Computed values

Within r2SCAN-L, orthorhombic Cd3S2Te (space group Fdd2) (remark: doubtful: it includes the strain energy of another functional's geometry) is found to have an E_f of -0.68 eV/atom.